First-principles data

Y<sub>2</sub>SiMoO<sub>8</sub> (I-4)
functional: MACE-MPA-0 (machine-learned potential)
remark: without LO-TO splitting
highest phonon wavenumber at q = 0 (without LO–TO splitting): 871 cm-1

LaO<sub>2</sub> (Fm-3m)
functional: PBEsol
average volume per atom: 15.2 A^3/atom

N<sub>2</sub>O (Pnma), at 8 GPa
functional: HSE06+D3
remark: doubtful
hole conductivity effective mass (directional harmonic mean): 2.667 mₑ

IrMn<sub>2</sub> (C2/m), at 3 GPa
functional: r2SCAN
unit-cell parameter a: 9.229 Å
b-axis lattice constant: 2.606 Å
lattice parameter c: 6.037 Å
ρ: 14.29 g cm⁻³
average nearest-neighbor distance ⟨d<sub>NN</sub>⟩: 2.418 Å
minimum first-shell coordination distance d<sub>min</sub> of Mn: 2.345 Å

Ga<sub>3</sub>ZnAu<sub>2</sub> (P-4m2)
functional: r2SCAN
average volume per atom: 18.6 A^3/atom

RbCN (R3m), on the lattice of KCN
functional: BEEF-vdW
hole conductivity effective mass (directional harmonic mean): 2.340 mₑ

NiCo<sub>3</sub>Se<sub>4</sub>S<sub>4</sub> (C2/m)
functional: LDA
DOS near E<sub>F</sub> (about ±0.4 eV): 0.631 states/eV per atom

Nb<sub>4</sub>TiC<sub>4</sub> (I4/m), +2% uniaxial strain along [110]
functional: vdW-DF-C09
calculated E<sub>g</sub>: 0.00 eV